Calculated properties

WC predicts that Rb2PdHg2Cl8 [C2/m] (remark: doubtful) has a hole conductivity effective mass (directional harmonic mean) of 4.859 mₑ.
HSE06+D3 gives C6H12Se2 [P-1] (pressure: 1.5 GPa) (remark: doubtful) a hole conductivity effective mass (directional harmonic mean) of 3.669 mₑ.
mBJ gives Rb4ZnCdPbSn [Cm] a hole conductivity effective mass (directional harmonic mean) of 1.351 mₑ.
r2SCAN gives ordered Ba0.5Sr0.5SnH6 [R-3m] a hole conductivity effective mass (directional harmonic mean) of 0.977 mₑ.
WC gives ordered OsAl1.5Ga0.5 [C2] a hole conductivity effective mass (directional harmonic mean) of 0.187 mₑ.
r2SCAN predicts that Ag2ZnSiO4 [Pc] (biaxially strained by -0.8% in the (001) plane) (remark: doubtful) has a hole conductivity effective mass (directional harmonic mean) of 2.766 mₑ.
LMBJ predicts that ordered Al2Sn0.5Ge0.5Te [I-4] (remark: doubtful) has a hole conductivity effective mass (directional harmonic mean) of 0.264 mₑ.
r2SCAN gives LaScO2Se [Cmcm] (remark: doubtful) a hole conductivity effective mass (directional harmonic mean) of 0.690 mₑ.
TASK predicts that HfZrPtS3Se3 [Cm] has a hole conductivity effective mass (directional harmonic mean) of 0.562 mₑ and a median optical transition energy E_med of 4.023 eV.
r2SCAN+D3(BJ) predicts that C4H5F2NO2 [P21/c] (pressure: 3 GPa) (remark: doubtful) has a hole conductivity effective mass (directional harmonic mean) of 7.178 mₑ.
r2SCAN predicts that Pb2CdSnTe4 [R-3m] has a hole conductivity effective mass (directional harmonic mean) of 0.241 mₑ, a Hill-averaged shear modulus GH of 18.40 GPa, a polycrystalline Young's modulus (Hill) of 48.62 GPa, an elastic stiffness c11 of 69.02 GPa and an elastic stiffness c12 of 33.27 GPa.
GLLB-SC predicts that β-acetonitrile (methyl cyanide) (pressure: 2 GPa) has a hole conductivity effective mass (directional harmonic mean) of 1.942 mₑ.
LAK predicts that Cd5HgS3Te3 [Cm] (+0.8% biaxial strain in the (001) plane) has a hole conductivity effective mass (directional harmonic mean) of 0.277 mₑ.
r2SCAN-L predicts that ordered Ba2.5Sr0.5Ti2O7 [Amm2] (pressure: 3 GPa) (remark: doubtful) has a hole conductivity effective mass (directional harmonic mean) of 1.462 mₑ.
rVV10 predicts that C10H14O4Pt [P-1] (-0.8% biaxial strain in the (001) plane) (remark: doubtful) has a hole conductivity effective mass (directional harmonic mean) of 2.274 mₑ.
PBEsol predicts that Pb3STe2 [Immm] ((010) in-plane biaxial strain of +3%, no out-of-plane cell relaxation) has a hole conductivity effective mass (directional harmonic mean) of 0.131 mₑ, a ΔE vs. the undeformed cell of 21.23 meV/atom and a mean in-plane stress σ∥ (positive = tensile) of 3.398 GPa.